{"compound": "disordered RuO2 on Ru(0001) with an OH density of 3.8 nm⁻² (ruthenium native-oxide model)", "system": "isopropoxodimethylaluminium adsorbed, 1.57 nm² cell", "method": "transition-state theory on optB88-vdW//r2SCAN+rVV10", "remark": "not checked against measurements; a lower, reacted state exists; its electronic state is in doubt; one patch of a glass that a learned potential made; the adsorbed molecule has a nearly broken bond; the reference surface relaxed to a lower form", "Arrhenius activation energy for molecular desorption (250 °C) [eV]": 2.78, "base-10 logarithm of the rate constant for desorption of the intact molecule in s⁻¹ at 150 °C": -12.2, "base-10 logarithm of the rate constant for desorption of the intact molecule in s⁻¹ at 250 °C": -5.8, "base-10 logarithm of the rate constant for desorption of the intact molecule in s⁻¹ at 350 °C": -1.5, "base-10 logarithm of the rate constant for desorption of the intact molecule in s⁻¹ at 450 °C": 1.6}
{"compound": "clean TiN(100)", "system": "MoCl5 adsorbed on a full inhibitor layer of pentanenitrile (bound by BuCN → C5H8N* + ½ H2; 2.8 per nm²), 1.78 nm² cell", "method": "transition-state theory on optB88-vdW//r2SCAN+rVV10", "remark": "not checked against measurements; with estimated vibrations", "Arrhenius activation energy for molecular desorption (400 °C) [eV]": 3.15, "base-10 logarithm of the rate constant for desorption of the intact molecule in s⁻¹ at 250 °C": -11.1, "base-10 logarithm of the rate constant for desorption of the intact molecule in s⁻¹ at 400 °C": -4.3, "base-10 logarithm of the rate constant for desorption of the intact molecule in s⁻¹ at 550 °C": 0.0}
{"compound": "amorphous HfO2 with 6.7 OH per 100 Å² of surface", "system": "trichloro(cyclopentadienyl)hafnium adsorbed on a full inhibitor layer of butanethiol (bound by BuSH + OH* → C4H9S* + H2O; 3.3 per nm²), less one molecule per cell,, 1.19 nm² cell", "method": "transition-state theory on ωB97M-V//r2SCAN+rVV10", "remark": "not checked against measurements; one patch of a glass that a learned potential made; with estimated vibrations", "Arrhenius activation energy for molecular desorption (250 °C) [eV]": 1.68, "base-10 logarithm of the rate constant for desorption of the intact molecule in s⁻¹ at 150 °C": -1.5, "base-10 logarithm of the rate constant for desorption of the intact molecule in s⁻¹ at 250 °C": 2.3, "base-10 logarithm of the rate constant for desorption of the intact molecule in s⁻¹ at 350 °C": 4.9}
{"compound": "bare molybdenum(110)", "system": "H2 adsorbed on a full inhibitor layer of trimethoxy(phenyl)silane (bound by SiPh(OMe)3 → SiC9H13O3* + ½ H2; 1.3 per nm²), 1.54 nm² cell", "method": "transition-state theory on rev-vdW-DF2//r2SCAN+rVV10", "remark": "r2SCAN+rVV10 missed its lab check on layers' densities and losses", "Arrhenius activation energy for molecular desorption (250 °C) [eV]": 0.21, "base-10 logarithm of the rate constant for desorption of the intact molecule in s⁻¹ at 150 °C": 12.1, "base-10 logarithm of the rate constant for desorption of the intact molecule in s⁻¹ at 250 °C": 12.6, "base-10 logarithm of the rate constant for desorption of the intact molecule in s⁻¹ at 350 °C": 12.9, "base-10 logarithm of the rate constant for desorption of the intact molecule in s⁻¹ at 450 °C": 13.1}
{"compound": "OH/H-terminated Si(100)-(2×1) (one of each per dimer, all OH on the same side of the dimer row)", "system": "RuO4 adsorbed, 1.18 nm² cell", "method": "transition-state theory on optB88-vdW//r2SCAN+rVV10", "remark": "not checked against measurements; a lower, reacted state exists; an electron probably moves on adsorption", "Arrhenius activation energy for molecular desorption (250 °C) [eV]": 0.73, "base-10 logarithm of the rate constant for desorption of the intact molecule in s⁻¹ at 150 °C": 7.4, "base-10 logarithm of the rate constant for desorption of the intact molecule in s⁻¹ at 250 °C": 9.1, "base-10 logarithm of the rate constant for desorption of the intact molecule in s⁻¹ at 350 °C": 10.2, "base-10 logarithm of the rate constant for desorption of the intact molecule in s⁻¹ at 450 °C": 11.0}
{"compound": "bare tungsten(110)", "system": "trimethylaluminium adsorbed on a full inhibitor layer of aniline (bound by aniline → C6H6N* + ½ H2; 2.7 per nm²), less one molecule per cell,, 1.48 nm² cell", "method": "transition-state theory on r2SCAN+rVV10", "remark": "not checked against measurements; with estimated vibrations", "Arrhenius activation energy for molecular desorption (250 °C) [eV]": 2.09, "log10 of the desorption prefactor of the molecularly adsorbed species in s⁻¹ at 250 °C": 19.3, "base-10 logarithm of the rate constant for desorption of the intact molecule in s⁻¹ at 150 °C": -5.6, "base-10 logarithm of the rate constant for desorption of the intact molecule in s⁻¹ at 250 °C": -0.8, "base-10 logarithm of the rate constant for desorption of the intact molecule in s⁻¹ at 350 °C": 2.4}
{"compound": "bare ruthenium(0001)", "system": "bis(ethylcyclopentadienyl)manganese adsorbed, 1.01 nm² cell", "method": "transition-state theory on r2SCAN+rVV10", "remark": "crowded by its periodic images; the adsorbed molecule has a nearly broken bond; the gas's spin state is unsure", "Arrhenius activation energy for molecular desorption (250 °C) [eV]": 4.61, "log10 of the desorption prefactor of the molecularly adsorbed species in s⁻¹ at 250 °C": 21.7, "base-10 logarithm of the rate constant for desorption of the intact molecule in s⁻¹ at 150 °C": -33.2, "base-10 logarithm of the rate constant for desorption of the intact molecule in s⁻¹ at 250 °C": -22.7, "base-10 logarithm of the rate constant for desorption of the intact molecule in s⁻¹ at 350 °C": -15.6, "base-10 logarithm of the rate constant for desorption of the intact molecule in s⁻¹ at 450 °C": -10.5}
{"compound": "OH-covered wurtzite CoO(0001) (5.7 bridging OH/nm²) as a model for the native oxide on Co", "system": "tricarbonyl(trimethylenemethane)ruthenium adsorbed on a full inhibitor layer of butylphosphonic acid (bound by BuPO3H2 → PC4H10O3* + H*; 2.8 per nm²), 1.40 nm² cell", "method": "transition-state theory on optB88-vdW//r2SCAN+rVV10", "remark": "not checked against measurements; this method nearly closes the oxide's gap; with estimated vibrations", "Arrhenius activation energy for molecular desorption (250 °C) [eV]": 0.74, "base-10 logarithm of the rate constant for desorption of the intact molecule in s⁻¹ at 150 °C": 8.7, "base-10 logarithm of the rate constant for desorption of the intact molecule in s⁻¹ at 250 °C": 10.4, "base-10 logarithm of the rate constant for desorption of the intact molecule in s⁻¹ at 350 °C": 11.5}
{"compound": "bare copper(110)", "system": "tricarbonyl(trimethylenemethane)ruthenium adsorbed on a full inhibitor layer of (dimethylamino)trimethylsilane (bound by SiMe3(NMe2) → SiC5H14N* + ½ H2; 1.9 per nm²), 1.08 nm² cell", "method": "transition-state theory on r2SCAN+rVV10", "remark": "not checked against measurements; with estimated vibrations", "Arrhenius activation energy for molecular desorption (250 °C) [eV]": 0.53, "log10 of the desorption prefactor of the molecularly adsorbed species in s⁻¹ at 250 °C": 17.6, "base-10 logarithm of the rate constant for desorption of the intact molecule in s⁻¹ at 150 °C": 11.2, "base-10 logarithm of the rate constant for desorption of the intact molecule in s⁻¹ at 250 °C": 12.4}
{"compound": "dried non-crystalline SiO2 featuring exposed, strained Si sites and free OH groups at an areal density of 1.4 nm⁻²", "system": "methoxo(methyl)bis(methylcyclopentadienyl)hafnium adsorbed, 1.45 nm² cell", "method": "transition-state theory on ωB97M-V//r2SCAN+rVV10", "remark": "not checked against measurements; one patch of a glass that a learned potential made; the slab has a lower form", "Arrhenius activation energy for molecular desorption (250 °C) [eV]": 2.22, "base-10 logarithm of the rate constant for desorption of the intact molecule in s⁻¹ at 150 °C": -4.6, "base-10 logarithm of the rate constant for desorption of the intact molecule in s⁻¹ at 250 °C": 0.5, "base-10 logarithm of the rate constant for desorption of the intact molecule in s⁻¹ at 350 °C": 3.9, "base-10 logarithm of the rate constant for desorption of the intact molecule in s⁻¹ at 450 °C": 6.3}
{"compound": "OH-terminated a-MoO3 (4.1 OH/nm²) as a model for molybdenum native oxide", "system": "tricarbonyl(trimethylenemethane)ruthenium adsorbed on a full inhibitor layer of ethanol (bound by EtOH + OH* → C2H5O* + H2O; 3.4 per nm²), 1.46 nm² cell", "method": "transition-state theory on r2SCAN+rVV10", "remark": "not checked against measurements; one patch of a glass that a learned potential made; with estimated vibrations", "Arrhenius activation energy for molecular desorption (250 °C) [eV]": 0.60, "log10 of the desorption prefactor of the molecularly adsorbed species in s⁻¹ at 250 °C": 17.6, "base-10 logarithm of the rate constant for desorption of the intact molecule in s⁻¹ at 150 °C": 10.4, "base-10 logarithm of the rate constant for desorption of the intact molecule in s⁻¹ at 250 °C": 11.8, "base-10 logarithm of the rate constant for desorption of the intact molecule in s⁻¹ at 350 °C": 12.7}
{"compound": "bare Rh(111)", "system": "MoCl5 adsorbed on a full inhibitor layer of (dimethylamino)trimethylsilane (bound by SiMe3(NMe2) → SiC5H14N* + ½ H2; 2.0 per nm²), 0.99 nm² cell", "method": "transition-state theory on rev-vdW-DF2//r2SCAN+rVV10", "remark": "not checked against measurements; its electronic state is in doubt; r2SCAN+rVV10's magnetism here may be an artefact; the inhibitors move aside, over an unknown barrier; with estimated vibrations", "Arrhenius activation energy for molecular desorption (400 °C) [eV]": 3.41, "base-10 logarithm of the rate constant for desorption of the intact molecule in s⁻¹ at 250 °C": -14.4, "base-10 logarithm of the rate constant for desorption of the intact molecule in s⁻¹ at 400 °C": -7.1, "base-10 logarithm of the rate constant for desorption of the intact molecule in s⁻¹ at 550 °C": -2.5}
{"compound": "bare platinum(111)", "system": "MoO2Cl2 adsorbed on a full inhibitor layer of butylphosphonic acid (bound by BuPO3H2 → PC4H10O3* + ½ H2; 4.8 per nm²), 1.67 nm² cell", "method": "transition-state theory on optB88-vdW//r2SCAN+rVV10", "remark": "not checked against measurements; with estimated vibrations", "Arrhenius activation energy for molecular desorption (400 °C) [eV]": 0.66, "base-10 logarithm of the rate constant for desorption of the intact molecule in s⁻¹ at 250 °C": 11.0, "base-10 logarithm of the rate constant for desorption of the intact molecule in s⁻¹ at 400 °C": 12.5}
{"compound": "amorphous WO3 with 4.1 OH/nm² (model of the native oxide on W)", "system": "HfCl4 adsorbed on a full inhibitor layer of trimethoxy(propyl)silane (bound by Si(nPr)(OMe)3 + H* → SiC5H13O2* + CH4O; 2.0 per nm²), 1.46 nm² cell", "method": "transition-state theory on HSE06-D3(BJ)//r2SCAN+rVV10", "remark": "not checked against measurements; one patch of a glass that a learned potential made; with estimated vibrations", "Arrhenius activation energy for molecular desorption (250 °C) [eV]": 0.89, "base-10 logarithm of the rate constant for desorption of the intact molecule in s⁻¹ at 150 °C": 7.0, "base-10 logarithm of the rate constant for desorption of the intact molecule in s⁻¹ at 250 °C": 9.0, "base-10 logarithm of the rate constant for desorption of the intact molecule in s⁻¹ at 350 °C": 10.4}
{"compound": "bare tantalum(110)", "system": "MoCl5 adsorbed on a full inhibitor layer of aniline (bound by aniline → C6H6N* + ½ H2; 2.4 per nm²), 1.23 nm² cell", "method": "transition-state theory on r2SCAN+rVV10", "remark": "not checked against measurements; the adsorbed precursor is ionized, so this holds only at about one per cell; with estimated vibrations", "Arrhenius activation energy for molecular desorption (400 °C) [eV]": 2.34, "log10 of the desorption prefactor of the molecularly adsorbed species in s⁻¹ at 400 °C": 16.8, "base-10 logarithm of the rate constant for desorption of the intact molecule in s⁻¹ at 250 °C": -5.8, "base-10 logarithm of the rate constant for desorption of the intact molecule in s⁻¹ at 400 °C": -0.7, "base-10 logarithm of the rate constant for desorption of the intact molecule in s⁻¹ at 550 °C": 2.5}
{"compound": "amorphous Si3N4 with surface densities of 4.3 NH2 and 4.3 NH per nm²", "system": "bis(N,N'-diisopropylacetamidinato)manganese adsorbed, 2.33 nm² cell", "method": "transition-state theory on HSE06-D3(BJ)//r2SCAN+rVV10", "remark": "not checked against measurements; one patch of a glass that a learned potential made; the adsorbed molecule has a nearly broken bond; the slab has a lower form", "Arrhenius activation energy for molecular desorption (250 °C) [eV]": 1.40, "base-10 logarithm of the rate constant for desorption of the intact molecule in s⁻¹ at 150 °C": 4.9, "base-10 logarithm of the rate constant for desorption of the intact molecule in s⁻¹ at 250 °C": 8.1, "base-10 logarithm of the rate constant for desorption of the intact molecule in s⁻¹ at 350 °C": 10.3, "base-10 logarithm of the rate constant for desorption of the intact molecule in s⁻¹ at 450 °C": 11.8}
{"compound": "distorted cubic TaN(100), bare", "system": "(2,4-dimethylpentadienyl)(ethylcyclopentadienyl)ruthenium adsorbed, 1.54 nm² cell", "method": "transition-state theory on rev-vdW-DF2//r2SCAN+rVV10", "remark": "not checked against measurements; crowded by its periodic images; its electronic state is in doubt; the adsorbed molecule has a nearly broken bond; the ideal slab's distortion is peculiar to this cell", "Arrhenius activation energy for molecular desorption (250 °C) [eV]": 2.92, "base-10 logarithm of the rate constant for desorption of the intact molecule in s⁻¹ at 150 °C": -14.6, "base-10 logarithm of the rate constant for desorption of the intact molecule in s⁻¹ at 250 °C": -8.0, "base-10 logarithm of the rate constant for desorption of the intact molecule in s⁻¹ at 350 °C": -3.5, "base-10 logarithm of the rate constant for desorption of the intact molecule in s⁻¹ at 450 °C": -0.3}